Simulation summary

compound, space group, system, functional, surface energy [J/m2]
CoRh, "R-3m, #166", "(10-10) face, thickness t = 5.3 Å", PET-OMat-S (machine-learned potential), 2.23